With r²SCAN+rVV10, we obtain for CoFr2Se2 [Ibam] a nearest-neighbour Co–Se distance of 2.45 Å and a nearest-neighbour Fr–Se distance of 3.62 Å.
With r²SCAN+U, we obtain for OsIn2MnO8 [Cmmm] a nearest-neighbour Mn–O distance of 1.87 Å, a nearest-neighbour Os–O distance of 1.87 Å and a nearest-neighbour In–O distance of 2.09 Å.
With r2SCAN, we obtain for CdNi2Pr2 [P4/mbm] a dNN(Ni–Ni) of 2.42 Å, a nearest-neighbour Pr–Ni distance of 2.93 Å and a nearest-neighbour Ni–Cd distance of 3.03 Å.
Calculations on PtPd3Mo2 [Pmm2] with r2SCAN yield a dNN(Pd–Pd) of 2.70 Å, a nearest-neighbour Mo–Pd distance of 2.73 Å, a nearest-neighbour Pd–Pt distance of 2.73 Å and a nearest-neighbour Mo–Pt distance of 2.75 Å.
With r2SCAN, we obtain for PuHgAgO5 [C2/c] a nearest-neighbour Pu–O distance of 1.80 Å, a nearest-neighbour Hg–O distance of 2.00 Å and a nearest-neighbour Ag–O distance of 2.20 Å.
With r2SCAN, we obtain for PuLaCs2O6 [Fm-3m] a nearest-neighbour Pu–O distance of 2.02 Å, a nearest-neighbour La–O distance of 2.45 Å and a nearest-neighbour Cs–O distance of 3.17 Å.
With r²SCAN+U, we obtain for Ho2CuS2O14Te2 [P-1] a nearest-neighbour S–O distance of 1.46 Å, a nearest-neighbour Te–O distance of 1.88 Å, a nearest-neighbour Cu–O distance of 1.94 Å and a nearest-neighbour Ho–O distance of 2.25 Å.
Calculations on TaMnMg2O6 [P21/m] with r²SCAN+U yield a nearest-neighbour Mn–O distance of 1.92 Å, a nearest-neighbour Ta–O distance of 1.94 Å and a nearest-neighbour Mg–O distance of 2.03 Å.